Computed values

[r²SCAN on r²SCAN+rVV10 geometries] bare Ru(0001), surface Ru atom (bonded to H and 9 Ru; level with the adsorbate-free surface's top heavy atom; one of 3 alike) beside the adsorbed product of the step N2H4 → NHNH2* + H* (N2H4 dissociates at a bond to H), coverage 0.99 per nm² (remark: the product may have lower forms): ground-state QTAIM charge of Ru = 0.01 e, Ru Bader charge (core-hole state, incl. hole charge) = -0.27 e, range of initial-state Ru 3d5/2 core-level shifts among like atoms (max − min) = 0.07 eV